DFT-PBEsol gives CoPdO$_{3}$ in No. 161 (R3-type order, 100% pairs of dissimilar atoms) a mean atomic volume of 9.7 Å³/atom.